* tetragonal Sc₂TiZnN in P4/mmm, No. 123, Ti_Zn⁰ center, 30-atom supercell, referenced to the pure elements: r2SCAN meta-GGA formation enthalpy 2.04 eV